Calculated properties

Task: estimate the BLYP result for Bi2Ba in Fd-3m, No. 227 (remark: doubtful).
Answer: total energy with respect to the P21/m structure 162.4 meV/atom

Task: estimate the PET-OMAD-S (machine-learned potential) result for KHCl2 in I4/mcm, No. 140 (remark: doubtful: it includes the strain energy of another functional's geometry).
Answer: total energy with respect to the P21/m structure -43.56 meV/atom

Q: What does r2SCAN0 give for AlSBr in P3m1 (remark: doubtful: it includes the strain energy of another functional's geometry)?
A: The total energy with respect to the P21/m structure is 20.03 meV/atom.

Q: What does revTPSS give for AgPdSr2 in Fm-3m, No. 225 (remark: doubtful: it includes the strain energy of another functional's geometry)?
A: The total energy with respect to the P21/m structure is 62.50 meV/atom.

Task: estimate the OFR2 result for CuNiLa2 in Fm-3m, No. 225 (remark: doubtful: it includes the strain energy of another functional's geometry).
Answer: total energy with respect to the P21/m structure 81.52 meV/atom

Task: estimate the RPA@PBEsol result for AuV in R-3m, No. 166 (remark: doubtful: it includes the strain energy of another functional's geometry).
Answer: total energy with respect to the P21/m structure 143.4 meV/atom

Task: estimate the RPA@r2SCAN result for AgAu in P4/nmm, No. 129 (remark: doubtful: it includes the strain energy of another functional's geometry).
Answer: total energy with respect to the P21/m structure 42.13 meV/atom

Q: What does vdW-DF-cx give for Pu in Fm-3m, No. 225 (remark: not the ground state; doubtful: it includes the strain energy of another functional's geometry)?
A: The total energy with respect to the P21/m structure is 740.4 meV/atom.